Calculated properties

At the DFT (LDA) level, antifluorite Rb2S shows a TD-DFT reflectivity R at λ = 58.4 nm of 4.4 %, a TD-DFT reflectivity R at λ = 30.4 nm of 0.34 %, an absorption length at 58.4 nm (TDDFT) of 13.4 nm, an absorption length at 30.4 nm (TDDFT) of 65.8 nm and a 1/e absorption depth at 30.4 nm normalised to that at 58.4 nm of 4.9.
At the DFT (r2SCAN) level, Ru2Os8B13H (R3m) shows a TD-DFT reflectivity R at λ = 58.4 nm of 42.0 %, a TD-DFT reflectivity R at λ = 30.4 nm of 1.67 %, an absorption length at 58.4 nm (TDDFT) of 4.8 nm and an absorption length at 30.4 nm (TDDFT) of 21.8 nm.
According to DFT (r2SCAN), Al3MoB8 (#69) has a TD-DFT reflectivity R at λ = 58.4 nm of 45.2 %, a TD-DFT reflectivity R at λ = 30.4 nm of 0.73 %, an absorption length at 58.4 nm (TDDFT) of 9.2 nm and an absorption length at 30.4 nm (TDDFT) of 34.1 nm.
At the DFT (LDA) level, Li2SiCl6 (#225) shows a TD-DFT reflectivity R at λ = 58.4 nm of 7.0 %, a TD-DFT reflectivity R at λ = 30.4 nm of 0.28 %, an absorption length at 58.4 nm (TDDFT) of 14.1 nm, an absorption length at 30.4 nm (TDDFT) of 375.5 nm and a 1/e absorption depth at 30.4 nm normalised to that at 58.4 nm of 26.6.
At the DFT (r2SCAN) level, ThUB24 (P4/mmm) shows a TD-DFT reflectivity R at λ = 58.4 nm of 34.0 %, a TD-DFT reflectivity R at λ = 30.4 nm of 1.84 %, an absorption length at 58.4 nm (TDDFT) of 6.8 nm and an absorption length at 30.4 nm (TDDFT) of 34.0 nm.
According to DFT (LDA), RaLiCl3 (#127) has a TD-DFT reflectivity R at λ = 58.4 nm of 17.3 %, a TD-DFT reflectivity R at λ = 30.4 nm of 0.35 %, an absorption length at 58.4 nm (TDDFT) of 8.3 nm, an absorption length at 30.4 nm (TDDFT) of 178.4 nm and a 1/e absorption depth at 30.4 nm normalised to that at 58.4 nm of 21.6.
According to DFT (LDA), Mg2Li2S3 (#166) has a TD-DFT reflectivity R at λ = 58.4 nm of 5.7 %, a TD-DFT reflectivity R at λ = 30.4 nm of 0.10 %, an absorption length at 58.4 nm (TDDFT) of 28.5 nm and an absorption length at 30.4 nm (TDDFT) of 726.4 nm.
At the DFT (r2SCAN) level, PtRe2 (#63) shows a TD-DFT reflectivity R at λ = 58.4 nm of 37.2 %, a TD-DFT reflectivity R at λ = 30.4 nm of 0.81 %, an absorption length at 58.4 nm (TDDFT) of 4.0 nm and an absorption length at 30.4 nm (TDDFT) of 20.7 nm.
At the DFT (LDA) level, ThPb (Fm-3m) shows a TD-DFT reflectivity R at λ = 58.4 nm of 1.9 %, a TD-DFT reflectivity R at λ = 30.4 nm of 0.69 %, an absorption length at 58.4 nm (TDDFT) of 17.8 nm and an absorption length at 30.4 nm (TDDFT) of 21.1 nm.
At the DFT (LDA) level, AlLiCl4 (#82) shows a TD-DFT reflectivity R at λ = 58.4 nm of 5.7 %, a TD-DFT reflectivity R at λ = 30.4 nm of 0.20 %, an absorption length at 58.4 nm (TDDFT) of 14.5 nm, an absorption length at 30.4 nm (TDDFT) of 496.8 nm and a 1/e absorption depth at 30.4 nm normalised to that at 58.4 nm of 34.3.
At the DFT (r2SCAN) level, anticotunnite Li2S shows a TD-DFT reflectivity R at λ = 58.4 nm of 4.6 %, a TD-DFT reflectivity R at λ = 30.4 nm of 0.10 %, an absorption length at 58.4 nm (TDDFT) of 33.3 nm, an absorption length at 30.4 nm (TDDFT) of 686.9 nm and a 1/e absorption depth at 30.4 nm normalised to that at 58.4 nm of 20.6.
According to DFT (LDA), BeIrRhB2 (#129) has a TD-DFT reflectivity R at λ = 58.4 nm of 30.2 %, a TD-DFT reflectivity R at λ = 30.4 nm of 1.74 %, an absorption length at 58.4 nm (TDDFT) of 5.7 nm and an absorption length at 30.4 nm (TDDFT) of 18.2 nm.
At the DFT (LDA) level, MgCl2 (#62) shows a TD-DFT reflectivity R at λ = 58.4 nm of 8.5 %, a TD-DFT reflectivity R at λ = 30.4 nm of 0.24 %, an absorption length at 58.4 nm (TDDFT) of 12.6 nm, an absorption length at 30.4 nm (TDDFT) of 373.6 nm and a 1/e absorption depth at 30.4 nm normalised to that at 58.4 nm of 29.5.
At the DFT (r2SCAN) level, BeRu5Mo2B2 (#127) shows a TD-DFT reflectivity R at λ = 58.4 nm of 33.5 %, a TD-DFT reflectivity R at λ = 30.4 nm of 1.26 %, an absorption length at 58.4 nm (TDDFT) of 4.7 nm and an absorption length at 30.4 nm (TDDFT) of 12.0 nm.
According to DFT (r2SCAN), AlMgAc4Si6 (#194) has a TD-DFT reflectivity R at λ = 58.4 nm of 2.9 %, a TD-DFT reflectivity R at λ = 30.4 nm of 0.35 %, an absorption length at 58.4 nm (TDDFT) of 16.4 nm, an absorption length at 30.4 nm (TDDFT) of 130.7 nm and a 1/e absorption depth at 30.4 nm normalised to that at 58.4 nm of 8.0.
At the DFT (r2SCAN) level, OsIr3PtBe3 (P4mm) shows a TD-DFT reflectivity R at λ = 58.4 nm of 31.6 %, a TD-DFT reflectivity R at λ = 30.4 nm of 2.02 %, an absorption length at 58.4 nm (TDDFT) of 4.6 nm and an absorption length at 30.4 nm (TDDFT) of 16.2 nm.
At the DFT (LDA) level, RaHCl (P4/nmm) shows a TD-DFT reflectivity R at λ = 58.4 nm of 18.2 %, a TD-DFT reflectivity R at λ = 30.4 nm of 0.35 %, an absorption length at 58.4 nm (TDDFT) of 7.5 nm, an absorption length at 30.4 nm (TDDFT) of 144.0 nm and a 1/e absorption depth at 30.4 nm normalised to that at 58.4 nm of 19.2.
According to DFT (LDA), AlBeRe3Si4 (#107) has a TD-DFT reflectivity R at λ = 58.4 nm of 42.7 %, a TD-DFT reflectivity R at λ = 30.4 nm of 0.33 %, an absorption length at 58.4 nm (TDDFT) of 11.1 nm and an absorption length at 30.4 nm (TDDFT) of 73.5 nm.
At the DFT (r2SCAN) level, PtIrTc (#63) shows a TD-DFT reflectivity R at λ = 58.4 nm of 32.8 %, a TD-DFT reflectivity R at λ = 30.4 nm of 1.44 %, an absorption length at 58.4 nm (TDDFT) of 3.6 nm and an absorption length at 30.4 nm (TDDFT) of 12.8 nm.
At the DFT (LDA) level, ReW2B2C2 (#186) shows a TD-DFT reflectivity R at λ = 58.4 nm of 41.4 %, a TD-DFT reflectivity R at λ = 30.4 nm of 0.57 %, an absorption length at 58.4 nm (TDDFT) of 5.3 nm and an absorption length at 30.4 nm (TDDFT) of 23.3 nm.
According to DFT (LDA), AlGaCa (#62) has a TD-DFT reflectivity R at λ = 58.4 nm of 0.20 %, a TD-DFT reflectivity R at λ = 30.4 nm of 0.65 %, an absorption length at 58.4 nm (TDDFT) of 81.3 nm and an absorption length at 30.4 nm (TDDFT) of 28.6 nm.
According to DFT (LDA), Ru3NbB (#221) has a TD-DFT reflectivity R at λ = 58.4 nm of 33.6 %, a TD-DFT reflectivity R at λ = 30.4 nm of 2.08 %, an absorption length at 58.4 nm (TDDFT) of 5.3 nm and an absorption length at 30.4 nm (TDDFT) of 13.8 nm.